Task: estimate the r2SCAN with HSE06 band edges result for a lanthanum substitutional on strontium in Sr4RhTaO8 [#65] (4i site at (0, 0.35, 0), under the growth conditions most favorable for the defect).
Answer: formation energy (E_F = E_g/2) 0.67 eV

Q: What does r2SCAN with HSE06 band edges give for beryllium on the aluminum site in La3BeAlS7 [#173] (growth conditions giving the lowest defect formation energy)?
A: The formation energy (E_F = E_g/2) is 0.19 eV.

Q: What does r2SCAN with HSE06 band edges give for Pm on Ca's site in Ca2VO4Cl [Pbcm] (site 4c at 0.12 0.25 0, in the growth that favours it most) (remark: further charges may be stable)?
A: The formation energy (E_F = E_g/2) is -0.82 eV.

Task: estimate the r2SCAN with HSE06 band edges result for Ba vacancy in Ba2BiTaO6 [C2/m] (in the growth that favours it most) (remark: The perfect crystal gains by a distortion that a defect or a carrier set off in another calculation, so it is probably unstable at 0 K, and these numbers are for the undistorted form).
Answer: formation energy (E_F = E_g/2) -0.85 eV